First-principles data

We ran r²SCAN+rVV10 on HgSn2SbAs (Imma) and found that its density ρ is 6.57 g/cc, its energy relative to competing phases is 87 meV atom⁻¹, its cohesive energy per atom is 2.66 eV/atom and its D(E_F) is 0.17 per eV per atom.

Experimentally, MgS (Fm-3m) has a density of 2.7 g/cm³ and a cohesive energy of 4 eV per atom (from formation heats). We ran r2SCAN on zinc blende magnesium monosulfide and found that its density ρ is 2.06 g/cc, its energy relative to competing phases is 31 meV atom⁻¹ and its cohesive energy per atom is 3.98 eV/atom.

When CaSrGe (No. 62) is calculated with r2SCAN, the density ρ is 3.64 g/cc, the energy relative to competing phases is -32 meV atom⁻¹ and the cohesive energy per atom is 3.32 eV/atom.

When In₂YLa (No. 225) is calculated with r2SCAN, the density ρ is 6.61 g/cc, the energy relative to competing phases is 28 meV atom⁻¹, the cohesive energy per atom is 3.83 eV/atom and the D(E_F) is 0.47 per eV per atom.